With HSE06, we obtain for Mg on Si's site next to a vacancy of O in alpha-quartz SiO2 (space group P3221) (charge +1, spin 1/2, about C1 symmetry, nucleus: O with 1 Si at 1.57 Å and 1 Mg at 1.80 Å, 3.14 Å from the atom with the most spin) (remark: HSE06, which gave the structure, may spread the hole too far) a ¹⁷O A_iso of -1.30 MHz, a ¹⁷O dipolar hyperfine coupling T (A∥ = a_iso + 2T) of -4.45 MHz, a ¹⁷O NQCC of -2.87 MHz, a quadrupole asymmetry parameter of 0.33, a Voronoi spin population of the atom of 0.025 electrons and a Np↑ − Np↓ in the atom's PAW sphere of 0.022 electrons.

Calculations on O-site P (P_O) in monoclinic HfO2 (space group P21/c) (charge 0, spin 1/2, on the O site with 3 Hf at a mean 2.08 Å, about C1 symmetry, nucleus: O with 3 Hf at 2.06 to 2.17 Å, 2.59 Å from the atom with the most spin) with HSE06 (remark: this charge is never the stable one) yield a ¹⁷O A_iso of -13.6 MHz, a ¹⁷O dipolar hyperfine coupling T (A∥ = a_iso + 2T) of -5.79 MHz, a Voronoi spin population of the atom of 0.036 electrons, a Ns↑ − Ns↓ in the atom's PAW sphere of 0.002 electrons and a Np↑ − Np↓ in the atom's PAW sphere of 0.028 electrons.

With r2SCAN on HSE06 geometries, we obtain for Zn-site Pt (Pt_Zn) in zincite (ZnO) (charge +2, spin 1, about C3v symmetry, nucleus: O with 1 Pt at 2.03 Å and 3 Zn at 2.05 Å, 2.03 Å from the atom with the most spin) (remark: the ground state is unsure; in a test radical the isotropic part was over 25% off the all-electron value) a ¹⁷O A_iso of -3.05 MHz and a ¹⁷O dipolar hyperfine coupling T (A∥ = a_iso + 2T) of 1.52 MHz.

With PBEsol on HSE06 geometries, we obtain for a complex of O-site N and the H interstitial (N_O–H_i) in α-Al2O3 (space group R-3c) (charge +1, spin 1/2, about C1 symmetry, nucleus: O with 4 Al at 1.86 to 2.00 Å, 2.68 Å from the atom with the most spin) a ¹⁷O A_iso of -2.98 MHz, a ¹⁷O dipolar hyperfine coupling T (A∥ = a_iso + 2T) of -8.27 MHz, a ¹⁷O NQCC of 1.78 MHz and a Voronoi spin population of the atom of 0.050 electrons.